1. Ag1 Cu1 Si1 Te4 Zn1 (space group I-4, tetragonal): r2SCAN+rVV10 mass density 5.80 g/cm^3, decomposition energy ΔEd (compound minus competing phases) 28 meV/atom, crystal binding energy relative to isolated atoms 3.16 eV/atom
2. caesium hexafluorohafnate (space group P-3m1, trigonal): r²SCAN mass density 5.28 g/cm^3, decomposition energy ΔEd (compound minus competing phases) -43 meV/atom, crystal binding energy relative to isolated atoms 5.16 eV/atom
3. TaNb2Au (space group Cmmm): r²SCAN mass density 13.21 g/cm^3, decomposition energy ΔEd (compound minus competing phases) 17 meV/atom, crystal binding energy relative to isolated atoms 6.18 eV/atom, total density of states (TDOS) at EF 0.66 per eV per atom
4. ordered LiBr₀.₂Cl₀.₈ (space group R-3m, rhombohedral): r²SCAN mass density 2.44 g/cm^3, decomposition energy ΔEd (compound minus competing phases) 9 meV/atom, crystal binding energy relative to isolated atoms 3.44 eV/atom
5. LuPdAl (space group P-62m): r²SCAN mass density 9.03 g/cm^3, decomposition energy ΔEd (compound minus competing phases) 17 meV/atom, crystal binding energy relative to isolated atoms 4.91 eV/atom, total density of states (TDOS) at EF 0.57 per eV per atom
6. Mo5 V1 (space group Cmmm, orthorhombic): LDA mass density 10.03 g/cm^3, decomposition energy ΔEd (compound minus competing phases) -2 meV/atom, total density of states (TDOS) at EF 0.51 per eV per atom
7. In12 O28 Pt1 V3 (space group P1, triclinic): r²SCAN mass density 6.88 g/cm^3, decomposition energy ΔEd (compound minus competing phases) 86 meV/atom, crystal binding energy relative to isolated atoms 4.76 eV/atom
8. Bi3 In3 Se8 (space group R-3m, rhombohedral): r2SCAN+rVV10 mass density 6.35 g/cm^3, decomposition energy ΔEd (compound minus competing phases) 89 meV/atom, crystal binding energy relative to isolated atoms 3.12 eV/atom, total density of states (TDOS) at EF 0.21 per eV per atom
9. Bi1 O1 S2 Sm1 (space group P4/nmm, tetragonal): r2SCAN+rVV10 mass density 6.71 g/cm^3, decomposition energy ΔEd (compound minus competing phases) 29 meV/atom
10. Ge8 Ni1 Sc4 (space group Pmm2, orthorhombic): r²SCAN mass density 5.89 g/cm^3, decomposition energy ΔEd (compound minus competing phases) 36 meV/atom, crystal binding energy relative to isolated atoms 4.56 eV/atom, total density of states (TDOS) at EF 0.28 per eV per atom
11. Ru1 Ta2 (space group I4/mmm, tetragonal): r²SCAN mass density 15.57 g/cm^3, decomposition energy ΔEd (compound minus competing phases) 15 meV/atom, crystal binding energy relative to isolated atoms 7.70 eV/atom, total density of states (TDOS) at EF 0.65 per eV per atom
12. Ag1 Te2 Tm1 (space group P3m1, trigonal): r2SCAN+rVV10 mass density 7.22 g/cm^3, decomposition energy ΔEd (compound minus competing phases) 37 meV/atom [lab value: density 7.93 g/cm³ (trigonal, CuScS2 type, X-ray)]
13. La1 O1 Sn1 (space group Cmcm, orthorhombic): r²SCAN mass density 6.29 g/cm^3, decomposition energy ΔEd (compound minus competing phases) 46 meV/atom, crystal binding energy relative to isolated atoms 5.66 eV/atom, total density of states (TDOS) at EF 0.18 per eV per atom
14. Ti2 Zn3 (space group P4/m, tetragonal): r²SCAN mass density 6.41 g/cm^3, decomposition energy ΔEd (compound minus competing phases) 66 meV/atom, crystal binding energy relative to isolated atoms 2.97 eV/atom, total density of states (TDOS) at EF 0.54 per eV per atom
15. La2 O9 Si3 (space group P6₃/m, hexagonal): r²SCAN mass density 4.15 g/cm^3, decomposition energy ΔEd (compound minus competing phases) 43 meV/atom, crystal binding energy relative to isolated atoms 6.73 eV/atom
16. In3 Pt2 Sc3 (space group Cmcm, orthorhombic): r²SCAN mass density 8.64 g/cm^3, decomposition energy ΔEd (compound minus competing phases) 158 meV/atom, crystal binding energy relative to isolated atoms 4.63 eV/atom, total density of states (TDOS) at EF 0.54 per eV per atom
17. Mg2 N3 P1 (space group Cc, monoclinic): r²SCAN mass density 3.10 g/cm^3, decomposition energy ΔEd (compound minus competing phases) 86 meV/atom, crystal binding energy relative to isolated atoms 4.57 eV/atom
18. Ge3 Se1 Te2 (space group P3m1, trigonal): r2SCAN+rVV10 mass density 5.96 g/cm^3, decomposition energy ΔEd (compound minus competing phases) 45 meV/atom, crystal binding energy relative to isolated atoms 3.38 eV/atom
19. Co1 Pd1 Si1 (space group P4/nmm, tetragonal): r²SCAN mass density 8.55 g/cm^3, decomposition energy ΔEd (compound minus competing phases) 54 meV/atom, crystal binding energy relative to isolated atoms 4.95 eV/atom, total density of states (TDOS) at EF 0.62 per eV per atom
20. SrZrO3 (space group Pnma): r²SCAN mass density 5.42 g/cm^3, decomposition energy ΔEd (compound minus competing phases) -38 meV/atom, crystal binding energy relative to isolated atoms 6.79 eV/atom [lab value: density 5.48 g/cm³]
21. kesterite-type copper magnesium tin selenide: r²SCAN mass density 5.07 g/cm^3, decomposition energy ΔEd (compound minus competing phases) 23 meV/atom, crystal binding energy relative to isolated atoms 3.47 eV/atom [lab value: Cu2MgSnSe4 (tetragonal, I-42m): density 5.188 g/cm³ (directly measured density)]
22. Al2 Mg1 N4 Si1 (space group I-42m, tetragonal): r²SCAN mass density 3.22 g/cm^3, decomposition energy ΔEd (compound minus competing phases) 42 meV/atom, crystal binding energy relative to isolated atoms 5.55 eV/atom
23. Au1 Ge3 La4 (space group Pmm2, orthorhombic): r²SCAN mass density 7.32 g/cm^3, decomposition energy ΔEd (compound minus competing phases) 66 meV/atom, crystal binding energy relative to isolated atoms 4.75 eV/atom, total density of states (TDOS) at EF 0.51 per eV per atom
24. Ag1 As16 Be8 Si4 Sn3 (space group I-4, tetragonal): r²SCAN mass density 4.71 g/cm^3, decomposition energy ΔEd (compound minus competing phases) 69 meV/atom, crystal binding energy relative to isolated atoms 3.55 eV/atom, total density of states (TDOS) at EF 0.13 per eV per atom